| Compound | Space group | System | Functional | Remark | Calculated band gap [eV] | measured |
|---|---|---|---|---|---|---|
| GeSi2N4 | P21/m | (010) surface, 6.0 Å film | DFT (LDA) | - | 1.6 | - |
| Sr₂PdPt₃ | R3̄m | - | r2SCAN+rVV10 | - | 0.0 | - |
| AlN | F4̄3m | (110)-oriented surface, film thickness 10.9 Å | DFT-PBE | - | 2.5 | bulk AlN (zincblende, F-43m): band gap = 5.34 eV |
| Pt2GeSi | Pmc21 | - | DFT-PBEsol | - | 0.0 | - |
| MnTiSb₂ | P3̄m1 | - | DFT-PBE | - | 0.0 | - |
| SnGeH | - | two-dimensional (2D) nanosheet, Cl substitution at the outermost H sites | PBE+SOC | doubtful: so small a gap may close between the k-points | 0.1 | - |
| SiO₂ | C222₁ | - | HSEsol | - | 7.5 | SiO2 (phase not stated): band gap = 9.0 eV (indirect) |
| In₄Te₂SeS | - | two-dimensional (2D) nanosheet | PBE0@PBE | - | 2.7 | - |
| InGa₂AlP₄ | Amm2 | - | PBEsol0 | - | 2.7 | - |
| Ga₃As₂Sb | C2 | (100)-oriented surface, film thickness 6.2 Å | HSE06@PBE | - | 0.6 | - |
| SnSi₂O₆ | C2 | - | PBE+D3 | - | 3.1 | - |
| ordered Hf₀.₅Zr₀.₅Cl₄ | P2 | - | PBE+D3(BJ) | - | 3.6 | - |